Computed values

Si(111), with one Cl on each top Si atom, surface Si atom (bonded to 2 Cl, and to 2 F of the adsorbate; 2.4 Å above the adsorbate-free surface's top heavy atom) beside reacted ClF3 (split into Cl (on Si), 2 × F (on Si) and Cl2FSi (with Cl2Si from the slab, with no bond to the surface)), coverage 0.87 per nm²; r2SCAN ΔSCF on r2SCAN+rVV10 geometries (remark: other products may be lower); Si 2p3/2 core-level binding energy (CLBE, from the surface's pre-adsorption vacuum level, aligned to one measured peak): 109.83 eV; EB(Si 2p3/2) − EB(substrate Si 2p3/2): 4.76 eV; initial-state contribution to the Si 2p3/2 core-level shift relative to the substrate peak: 2.23 eV; final-state relaxation term in BE(Si 2p3/2) − BE(substrate Si 2p3/2): 2.53 eV
hydroxyl-covered monoclinic HfO2(-111) with OH densities of 2.3 nm⁻² (terminal) and 2.3 nm⁻² (bridging), C atom (bonded to 2 C and 2 Co) of intact adsorbed dicobalt hexacarbonyl tert-butylacetylene, coverage 0.76 per nm²; r2SCAN ΔSCF on r2SCAN+rVV10 geometries (remark: not checked against measurements); initial-state part of the C 1s shift (relative to C bonded to 2 C and 2 Co in gaseous CCTBA): 0.71 eV
tungsten diffusion in bulk face-centered cubic iridium; RPBE (remark: the same calculation in r2SCAN missed its lab check); Em of the substitutional W–Ir vacancy pair: 3.08 eV
beta-Si3N4 (space group P63/m), Hf on Si's site next to P on Si's site, in its lowest form at each charge; DD-r2SCAN (remark: not checked against measurements); algebraically smallest eigenvalue of Pij, the elastic dipole tensor, in the +1 charge state with EF at the valence-band edge (positive if the crystal expands): 7.1 eV; elastic dipole tensor, middle principal component, q = +1, EF at VBM, positive if the defect expands the lattice: 16.9 eV; highest elastic dipole principal value for the defect with charge +1, Fermi level at the top of the valence band (expansion positive): 20.3 eV
Y-substituted AlN in the layered hexagonal phase, kept flat, with Y at 8.33% cation-site occupancy, clamped to the wurtzite phase's (0001) plane at +3% biaxial strain, one quasi-random Al44Y4N48 cell; r2SCAN+rVV10 (remark: not checked against measurements); energy referenced to the wurtzite film: 207.9 meV per formula unit
adsorbate-free GaN(10-10), ordered monolayer of the phosphonic acid C12H11O3P (R-PO(OH)2 → RPO3H* + H*, R = biphenyl-4-yl, H* on a surface anion), 2.43 molecules per nm², 2 per cell; optB88-vdW on rev-vdW-DF2 geometries (remark: not checked against measurements; protons moved, so the layer isn't quite the equation's product); ΔE_rxn per molecule (vs uncoated surface + gas, negative if favourable): -5.94 eV
polar orthorhombic Hf0.5Zr0.5O2 (space group 29) with cation-site Zn at 3.12% and compensating O vacancies on 1.56% of the O sublattice, clamped to the polar phase's (111) plane at +2% biaxial strain, in its own lowest orientation, one quasi-random Zr16Hf15ZnO63 cell; DFT-LDA (remark: not checked against measurements); short lattice constant of the pseudocubic cell: 5.039 angstrom; bpc (apc ≤ bpc ≤ cpc): 5.053 angstrom; longest pseudocubic lattice parameter: 5.238 angstrom
reaction Ni(acac)2* → Ni(CH3C(O)CC(CH3)O)(acac)* + H* on Al/Ni-terminated NiAl(110) precovered with 3.0 C2H5 per nm², 1.64 nm² cell, acac: acetylacetonate; RPBE//rev-vdW-DF2 (remark: the reactant is unbound in this method, so this means little); intrinsic activation energy of the surface step, from the adsorbed reactant: 2.61 eV
adlayer of dmap on Ni/Si-terminated NiSi(010) (axes b < a < c), 1.16 nm² cell, dmap: 1-dimethylamino-2-propoxide; rev-vdW-DF2 (remark: a wider cell binds a lone adsorbate more strongly); work function at a coverage of 0.9 per nm²: 3.62 eV; mean Bader charge per adsorbate at 0.9 per nm²: -0.83 e
gaseous AsH2(NH2), name: aminoarsine; binary-encounter-Bethe (BEB) theory on G0W0 levels//ωB97X-D3(BJ) (remark: this method missed its lab check); peak total electron-impact ionisation cross-section: 7.76 Å²
amorphous In-Ga-Zn-O (In:Ga:Zn = 2:3:1), O atom (bonded to 3 Ga at 1.85 to 2.02 Å), defect-free, quenched sample 8; r2SCAN meta-GGA (remark: such values missed their lab check; a learned potential made the glass); ¹⁷O QCC (C_Q): 3.40 MHz; quadrupolar asymmetry parameter ηQ: 0.86
β-Ga2O3 (space group C2/m), Co on Ga's site, on the 4i site with 6 O neighbours at a mean 2.00 Å; DD-RSH-CAM (remark: less sure for a partly filled d or f shell; the host's gap may be too wide; this method missed its lab check); donor level (+1/0) above Ev: 1.54 eV; donor ionization energy (+1/0): 4.18 eV; acceptor ionization energy (0/-1): 3.57 eV; acceptor level (0/-1) below Ec: 2.15 eV
monoclinic ZrO2, N substitutional on O paired with a C substitutional on O (N_{O}–C_{O}), charge +3, on the O site with 3 Zr at 2.05 to 2.16 Å, atom: N with 1 C at 1.18 Å and 3 Zr at 2.37 to 2.80 Å, part of the defect; PBEsol ΔSCF on r2SCAN geometries (remark: such values missed their lab check); N 1s core-level binding energy shift relative to substitutional N on the O site in charge state -1: 4.29 eV
zinc-blende GaP, Si substitutional on P (Si_{P}), charge 0, spin 1/2, about Cs symmetry, nucleus: Ga with 1 Si at 2.36 Å and 3 P at 2.36 to 2.38 Å, 2.36 Å from the atom with the most spin; r2SCAN on HSE06 geometries (remark: probably depends on the cell's size; sensitive to the k-mesh); net spin within the atom's Voronoi cell: 0.000 electrons
TiN (space group Fm-3m), B step (close-packed, with a triangular microfacet) on the Ti-ended (111) surface, unreconstructed, one layer high, from the vicinal (331) surface with terraces 6.0 Å wide, second lowest-energy edge termination in PBEsol at midway chemical potentials, whose least coordinated atom is Ti with 2 neighbours, with 0.33 fewer N atoms per period than the crystal and its terraces would have, for the Ti atom with 4 neighbours within 2.53 Å; GGA-PBEsol; atomic shift from the bulk-truncated position perpendicular to the vicinal plane (positive toward the vacuum): -0.12 angstrom; mean bond-length relaxation (d − d_bulk)/d_bulk: -1.7 %; occupied d-band center relative to the Fermi level: -2.79 eV
α-cristobalite SiO2(101) surface with 4.9 single silanol groups per nm², band of the bend of OH bonded to Si (mixed with the Si-O stretch of OH bonded to Si; motion of the slab's own bonds; the higher in wavenumber of 2 such; 2 modes per cell) at the reacting site after the step O-SiMe3* + MoO2Cl2 → O-MoO2Cl* + SiMe3Cl (earlier: SiMe3(NMe2) binds at O-H and loses NMe2 as HNMe2), 1.6 nm² cell; r2SCAN+rVV10 (remark: the product may have lower forms); weight of the assigned motion in the band: 44 %
a single Ti adatom on Al(111) under 1.5% of biaxial compression; GGA-PBEsol (remark: the same calculation in r2SCAN+rVV10 missed its lab check on metal adatoms); energy change on adsorbing an isolated atom on the surface (negative if bound): -3.725 eV
Pd in place of one Si atom 3.0 Å below the Co/Si-terminated CoSi(100) surface; RPBE on rescaled rev-vdW-DF2 geometries (remark: the same calculation in rev-vdW-DF2 missed its lab check on pure metals; the clean slab may be magnetic); Pd-for-Si substitution energy vs. solid palladium and silicon: 2.05 eV
polar orthorhombic (Pca21) HfO2 with Ce on 6.25% of the cation sites, (001) film at +3% biaxial strain, one quasi-random Hf30Ce2O64 cell, uniform polarization reversal with the polar and spacer layers swapping roles; HSE06 on r2SCAN+rVV10 geometries (remark: not checked against measurements; the path passes a structure below both polar states; may be too low, as this method's own top may lie elsewhere); energy barrier to polarisation reversal, ΔEb: 0.9 meV per formula unit
first transition state for Si–O bond cleavage in Si(OH)2F-OSiH3 (SiO2 cluster model) by H3PO4 in water, 1 further explicit water, etchant at 1 mol/L, associative path; at this point: Si-O forms; B3LYP-D4/C-PCM; Si–O distance to the leaving group: 1.635 angstrom; modulus of the imaginary frequency ωi: 60 1/cm; length of the forming Si–O bond: 2.104 angstrom; ∠(incoming group···central atom–leaving group): 84 degrees
oxidation reaction of Ge(SiH3)3-SiH3 (cluster representation of SiGe) at its Ge–Si bond with the aqueous H2O2/F⁻ system, 3 further explicit waters, etchant at 1 mol/L, its parts already together, a third alternative to the lowest path found, multistep oxidation; ωB97M-V/C-PCM//B3LYP-D4 (remark: this method missed its lab check; ωB97M-V's barriers for Ge and SiGe are far above those from measured etch rates); Gibbs free energy barrier at 25 °C (largest rise from the reactants or any preceding minimum): 87.1 kJ/mol
vapor-phase abstraction reaction of Al(C2H5)3 with bromine atoms producing Al(CH3CH)(C2H5)2 and HBr; PBE0-D3(BJ)//ωB97X-D3(BJ); enthalpy of reaction at 298 K: 15.1 kJ/mol
F-43m InSb host with carbon incorporated at 6.25% of the antimony lattice positions (9.0×10²⁰ cm⁻³), periodic array of neutral dopants, at the undoped r2SCAN+rVV10 lattice, no spin-orbit coupling; r2SCAN meta-GGA (remark: not checked against measurements); rigid-band Fermi energy measured downward from the valence band edge of the dopant-free host at matched hole density: 0.307 eV; density of states at the Fermi energy for a rigid-band model of the pristine host with equal hole density: 4.8e+21 per eV per cm³
Ge-O bond scission of GeF3-OSi(OH)3 by water in aqueous solution, as a cluster model of Ge silicate, 3 further explicit waters, in pure water, associative path; ωB97M-V/C-PCM//B3LYP-D4 (remark: this method missed its lab check; in ωB97M-V/SMD it lies below a neighboring minimum, so is no barrier from that side); ΔG(isolated reactants → H-transfer TS4) at 25 °C: -15.9 kJ/mol